Simulation summary

compound, symmetry, case, functional, remark, surface formation energy [J/m^2]
MoCr(110) surface, Pm-3m, 8.4 Å thin film, DFT (LDA), doubtful: it includes the strain energy of another functional's geometry, 3.4
Fr2NaFeCl6(110) surface, Fm-3m, 7.3 Å thin film, DFT-PBEsol, -, 0.2